[LDA on r2SCAN+rVV10 geometries] free-standing (100) slab of tetragonal (P42/nmc) ZrO2 with 8 cation layers, H2O adsorbed on both surfaces at 5 per 37 Å² each, indexed to lattice parameters 3.6, 3.6 and 5.2 Å (remark: not checked against measurements; it may have no barrier to the lower form; only metastable): energy relative to the bulk monoclinic (P21/c) phase and free H2O at 0 K = -370.0 meV per cation
[r2SCAN+rVV10] substrate-free HfO2 film 8 cation layers thick, cut parallel to the (011) plane of the non-polar Pbcn crystal, H2O adsorbed on both surfaces at 3 per 38 Å² each, indexed to lattice parameters 4.9, 5.7 and 5.2 Å (remark: not checked against measurements): energy relative to the bulk monoclinic (P21/c) phase and free H2O at 0 K = 86.5 meV per cation, energy of the crystal that it was cut from relative to the bulk monoclinic (P21/c) phase = 120.4 meV per cation